DFT results

a-SiO₂ with 4.1 surface OH sites per nm², band of the O-H stretch of hydrogen-bonded OH bonded to Si (the 3rd highest in wavenumber of 3 such; one mode per cell) at the reacting site after the step O-H* + SiMe3(NMe2) → O-SiMe2(NMe2)* + CH4, slab model with a cell area of 1.5 nm² by rev-vdW-DF2 (remark: not checked against measurements; one small patch, and a learned potential made the glass; the product may have lower forms) => infrared intensity (per cell, field normal to the surface) 310 km/mol
H-covered Si(110), band of the bend of SiH bonded to Ge and two Si (2 modes per cell) at the reacting site after the step H* + H* → H2(g) (at two bonded surface atoms (Si-H and Ge-H)), 1.3 nm² cell by GGA-PBEsol (remark: not checked against measurements; the product may have lower forms) => infrared intensity (per cell, field normal to the surface) 1.0 km/mol
(0001)-oriented β-Si₃N₄ with 6.0 NH₂ and 6.0 NH surface species per nm², band of the scissor of NH2 bonded to Si (2 modes per cell) at the reacting site before the step N-H* + SiMe2(NMe2)2 → N-SiMe2(NMe2)* + HNMe2, slab model with a cell area of 1.5 nm² by GGA-PBEsol (remark: not checked against measurements) => infrared intensity (per cell, field normal to the surface) 59 km/mol